{"formula": "the aqueous cleavage of the Si-O bond of Si(OH)2(O⁻)-OSiH3 (a cluster model of SiO2 in an alkali) by HF2⁻", "case": "3 further explicit waters, etchant at 1 mol/L, associative path", "xc": "DLPNO-CCSD(T)/CBS//B3LYP-D4 plus ωB97M-V/SMD solvation", "remark": "this method missed its lab check; the change with temperature is unreliable; continuum solvation is poor at so high a charge", "log10 of the pseudo-first-order Eyring rate constant per bond in s⁻¹ at 80 °C and 1 mol/L etchant": 4.5}
{"formula": "amorphous Ta2O5 film surface with an areal OH density of 4.7/nm²", "case": "reaction C5H13O2Si* + H2O → C5H14O3Si + H* at a full inhibitor layer of trimethoxy(propyl)silane (bound by Si(nPr)(OMe)3 + H* → SiC5H13O2* + CH4O; 1.6 per nm²), lateral cell area 1.27 nm², under 10 Pa of gas", "xc": "transition-state theory on ωB97M-V//r2SCAN+rVV10", "remark": "r2SCAN+rVV10 missed its lab check on layers' densities and losses; one patch of a glass that a learned potential made; other bonds change too; the loss may only thin the layer; the slab has a lower form; with estimated vibrations", "common logarithm of the net per-site reaction rate in s⁻¹ at 150 °C, competition from other reactions ignored": -23.0, "common logarithm of the net per-site reaction rate in s⁻¹ at 250 °C, competition from other reactions ignored": -18.5, "common logarithm of the net per-site reaction rate in s⁻¹ at 350 °C, competition from other reactions ignored": -15.4, "common logarithm of the net per-site reaction rate in s⁻¹ at 450 °C, competition from other reactions ignored": -13.1}
{"formula": "an extra Re atom in amorphous Ti37Al27C36", "case": "relaxed from the largest voids, mean over sites", "xc": "r2SCAN meta-GGA", "remark": "this method missed its lab check; a learned potential made the glass; single hops understate the barrier to diffusion", "lowest hopping barrier (single jump) [eV]": 1.29, "saddle-point energy of the lowest-barrier hop relative to bulk Re [eV]": 1.33}
{"formula": "exchange reaction VOCl3(g) + Zn(C2H5)2(g) → VO(C2H5)Cl2(g) + Zn(C2H5)Cl(g)", "xc": "PBE0-D3(BJ)//ωB97X-D3(BJ)", "remark": "not checked against measurements", "ΔH_r(T = 298 K) [kJ/mol]": -58.8}
{"formula": "rupture of the Si–O bond of the HSQ model compound SiH(OSiH3)2–OSiH3 by the combined action of HF and H3O⁺ in aqueous media", "case": "3 more waters included explicitly, 1 mol dm⁻³ etchant with its components already associated, proceeds associatively", "xc": "ωB97M-V/C-PCM//B3LYP-D4", "remark": "this method missed its lab check", "G_rel of the reactant complex (RC) at 25 °C, with the infinitely separated reactants set to zero [kJ/mol]": 44.4, "Gibbs energy change at 25 °C on going from the separated reactants to transition state 1 (Si-F formation accompanied by 3 H transfers) [kJ/mol]": 85.6, "free energy of intermediate 1 (adduct) at 25 °C with respect to the separated reactants [kJ/mol]": 53.5, "free energy of intermediate 2 (an adduct) with respect to the isolated reactants at 25 °C [kJ/mol]": 55.2, "Gibbs free energy change from the separated reactants to the product complex at 25 °C [kJ/mol]": 27.9}
{"formula": "4-atom Mo cluster on single-layer hexagonal BN", "case": "lowest-energy structure lying parallel to the surface", "xc": "r2SCAN+rVV10", "remark": "the flat form isn't level", "minimum Mo-Mo interatomic distance in the cluster [angstrom]": 2.24, "shortest bond length to surface N [angstrom]": 2.25, "net Bader charge of the cluster [e]": 0.54, "m_s of the cluster (Hirshfeld, net) [Bohr magnetons]": 0.0, "adhesion energy relative to the free cluster frozen in its supported geometry (positive = bound) [eV]": 1.37}
{"formula": "amorphous In-Ga-Zn-O (In:Ga:Zn = 1:1:4)", "case": "O atom (bonded to 3 Zn at 1.88 to 1.91 Å), undefected host, quenched structure no. 2", "xc": "r2SCAN with semicore states", "remark": "such values missed their lab check; a learned potential made the glass", "C_Q(¹⁷O) [MHz]": 3.95}
{"formula": "4H-SiC", "sg": "P63mc", "case": "Rh on Si's site, on the hexagonal site of Si, net spin 1 μB at charge 0 and 2 μB at charge -1", "xc": "r2SCAN meta-GGA", "remark": "such values missed their lab check", "lattice relaxation energy in charge state 0, starting from the relaxed structure of charge state -1 [eV]": 0.28, "electron–phonon coupling strength (Huang–Rhys factor) in charge state 0, from the geometry of charge state -1": 4.1, "energy of the effective phonon mode at charge 0, 1D configuration coordinate for the 0/-1 transition [meV]": 58, "lattice relaxation energy in charge state -1, starting from the relaxed structure of charge state 0 [eV]": 0.29, "electron–phonon coupling strength (Huang–Rhys factor) in charge state -1, from the geometry of charge state 0": 4.0, "energy of the effective phonon mode at charge -1, 1D configuration coordinate for the 0/-1 transition [meV]": 60}
{"formula": "SiH3 adsorbed on Rh(211)", "xc": "RPBE//rev-vdW-DF2", "remark": "the same calculation in rev-vdW-DF2 missed its lab check; a bond is so stretched that an adsorbate may be little more than its pieces; some starts fell apart, so it may be short-lived", "formation energy w.r.t. SiH4(g) + H2(g) [eV]": -1.90}
{"formula": "gas-phase reaction Ru(CH3)Cp(CO)2 → RuCp(CO)2 + CH3", "xc": "ωB97M-V//PBE0-D3(BJ)", "remark": "not checked against measurements", "ΔH_r(T = 298 K) [kJ/mol]": 231.4}
{"formula": "amorphous indium tungsten oxide with In:W = 14:1", "xc": "HSE06 hybrid DFT", "remark": "a learned potential made the glass; not checked against measurements", "mean conduction-band effective mass [m_e]": 0.245}
{"formula": "Mg-doped polar orthorhombic (Pca2_1) Hf0.5Zr0.5O2 with Mg on 3.12% of cation sites, compensating vacancies on 1.56% and uncompensated vacancies on 3.12% of the O sites", "case": "0 GPa, Zr16Hf15MgO61 quasirandom supercell, single configuration", "xc": "r2SCAN+rVV10", "volume/cation [Å^3]": 33.29, "mean polar shift of the anions from ideal fluorite positions [angstrom]": 0.270}
{"formula": "Ta", "sg": "Im-3m", "case": "O on an interstitial site at the 1/2⟨111⟩ dislocation of screw character, 1/2⟨111⟩ dislocation, line along ⟨111⟩, one defect every 8.5 Å along the dislocation", "xc": "RPBE on PBEsol geometries", "remark": "the same calculation in r2SCAN missed its lab check; may be wrong, to judge by measurements", "binding energy to the dislocation (positive = attractive) [eV]": 0.28}
{"formula": "Cu3Au", "sg": "Pm-3m", "case": "shear displacement of 1/2[1-10] across the (111) slip plane, 2.12 Å between the planes across the cut, both in-plane directions elongated by 2%", "xc": "RPBE on r2SCAN geometries", "remark": "not checked against measurements", "unstable stacking fault energy γ_usf with relaxation only normal to the slip plane [mJ/m²]": 472, "GSFE at full slip (normal relaxation only) [mJ/m²]": 110}
{"formula": "gaseous SO2I2⁻", "case": "doublet, anion of: diiododioxosulfur", "xc": "ωB97X-D3(BJ)", "distance from the sulfur centre to a ligand oxygen atom [angstrom]": 1.442, "distance from the sulfur centre to a ligand iodine atom [angstrom]": 2.738, "I–S–I valence angle [°]": 115, "iodine–sulfur–oxygen angle [°]": 106, "O–S–O valence angle [°]": 117}
{"formula": "α-cristobalite SiO2(101) with 4.9 Si-CH3 per nm²", "case": "band of the antisymmetric C-H stretch of CH3 bonded to Si (16 modes per cell), cell covering 1.6 square nanometres", "xc": "rev-vdW-DF2", "remark": "such values missed their lab check in r2SCAN+rVV10", "harmonic freq. (intensity-weighted avg.) [cm⁻¹]": 3027}